Q: What does DFT-r2SCAN give for fcc Cu Σ9 (114)[1-10] symmetrical tilt grain boundary with Ru impurity (solute on the most highly compressed Cu site, 1.08 nm² of boundary per solute atom) (remark: this method missed its lab check)?
A: The energy change on moving the solute from a substitutional site in bulk Cu to the segregation site is 0.10 eV.

Q: What does RPBE give for lead at the coincidence-lattice interface of copper (111) with the (0001) face of β-phase Si3N4 (Γ = 1/0.50 atoms/nm², 9:1 interface supercell, twisted by 0°, Si3N4 lattice strained -0.3% and -0.3%) (remark: not checked against measurements; an idealized interface, with no sites tried inside the Si3N4)?
A: The min E_seg vs. substitutional solute in bulk Cu (E_seg < 0: segregation favored) is -0.82 eV.

Q: What does DFT-r2SCAN give for Ga at the coincidence interface of Cu(111) with N-terminated WC-type TaN(0001) (substituting for Cu 2.9 Å from the interface plane, one solute atom per 0.66 nm², matched at 4:3 surface cells, rotated by 30°, TaN strained by -0.6% and -0.6%) (remark: not checked against measurements; an idealized interface, with no sites tried inside the TaN)?
A: The energy change on moving the solute from a substitutional site in bulk Cu to the segregation site is 0.02 eV.